Calculated properties

orthorhombic KLa2F7 [Cmmm, #65]; PET-MAD-S 1.6 (machine-learned potential); lowest q = 0 optical phonon frequency ν_opt (minus sign if imaginary): -70.78 cm⁻¹
orthorhombic Eu4SSe2Te [Cmmm, #65]; SevenNet-0 (machine-learned potential); cell volume per atom: 29.7 Å3/atom
rhombohedral Pb4SSeTe2 [R3m, #160]; HSE06; calculated direct gap Eg,dir: 2.004 eV
orthorhombic BeCdSSe [Pmc2_1, #26]; SCAN+rVV10; formation enthalpy: -0.89 eV atom⁻¹
rhombohedral VFe2Ni [R-3m, #166]; MACE-MPA-0 (machine-learned potential); lowest q = 0 optical phonon frequency ν_opt (minus sign if imaginary): -28.53 cm⁻¹
tetragonal OF2 (oxygen difluoride) [I4_1/amd, #141], under 0.5 GPa pressure; rVV10 (remark: without LO-TO splitting); maximum zone-center phonon frequency (no LO-TO splitting): 920 cm⁻¹
orthorhombic Ca2SnS3 [Immm, #71]; MS2 (remark: doubtful: the cell's symmetry or starting geometry may have kept it from a lower structure); calculated E_gap: 1.55 eV
tetragonal LiZn2GaS4 [I-42m, #121], under 5 GPa pressure; PBEsol; calculated direct gap Eg,dir: 2.800 eV
Ac2Lu2Te3S3 [Cm]; HSE06; cell volume per atom: 29.5 Å3/atom
tetragonal Cs2Cd2F4BrCl [I4mm, #107], at the lattice parameters of Rb2Cd2F4BrCl; r2SCAN; lowest q = 0 optical phonon frequency ν_opt (minus sign if imaginary): 43.58 cm⁻¹; average high-frequency dielectric constant: 2.631; mean long-wavelength refractive index: 1.622; signed birefringence (nε − nω): 0.028
Ge3N4 [P31c], +1.2% biaxial strain in the (11-20) plane; PBEsol (remark: doubtful: the cell isn't fully relaxed); cell volume per atom: 12.7 Å3/atom
tetragonal In4NPAs2 [P-4m2, #115]; PET-OMAD-S (machine-learned potential); bulk modulus B: 70 GPa
Ti4Mg3 [P6/mmm], on the lattice of Ti4Al3; r2SCAN; lowest q = 0 optical phonon frequency ν_opt (minus sign if imaginary): 95.05 cm⁻¹
monoclinic SbTe5 [P2/m, #10], biaxially strained by +2% in the (001) plane; r2SCAN (remark: without LO-TO splitting); maximum zone-center phonon frequency (no LO-TO splitting): 143 cm⁻¹
tetragonal VRu2Zn [P4/mmm, #123], -1.5% [110] uniaxial strain; PBEsol (remark: doubtful: differences from other cells or methods may come from unequal k-meshes, smearings or other settings; without LO-TO splitting); maximum zone-center phonon frequency (no LO-TO splitting): 257 cm⁻¹
trigonal AlAg2InO4 [P-3m1, #164]; PET-OMAD-S+D3(BJ) (machine-learned potential); bulk modulus B: 146 GPa
tetragonal LaHfNi [P4/nmm, #129]; PBEsol; bulk modulus B: 84 GPa
rhombohedral Cd5SSe4 [R3m, #160]; LDA; lowest q = 0 optical phonon frequency ν_opt (minus sign if imaginary): 22.17 cm⁻¹
tetragonal AgCuCdSnSe4 [I-4, #82]; vdW-DF3-opt1; calculated E_gap: 0.00 eV
orthorhombic La4Se3S3 [Pmc2_1, #26]; HISS; average electron effective mass: 0.41 m₀
orthorhombic VGa [Cmcm, #63], biaxially strained by -0.75% in the (001) plane; PBEsol; lowest q = 0 optical phonon frequency ν_opt (minus sign if imaginary): 48.93 cm⁻¹
tetragonal W5TaAl2 [P-4m2, #115]; EAM (force field); G_VRH: 109.3 GPa; polycrystalline Young's modulus (Hill): 287.9 GPa; C11: 456.7 GPa; C12: 158.6 GPa; C13: 162.7 GPa; C33: 480.2 GPa
SnZr2Se3Te3 [Cm]; BEEF-vdW; electronic density of states near the Fermi level (within about 0.2 eV): 0.270 states/eV per atom
tetragonal Na2BF5 [I4_1/amd, #141]; r2SCAN+D3(BJ); average electron effective mass: 0.64 m₀